DFT results

r²SCAN run on Al2GaSc2 (space group No. 38) finished: ΔHf = -0.56 eV per atom
r²SCAN+rVV10 run on K6NbP4 (space group P63mc) finished: ΔHf = -0.58 eV per atom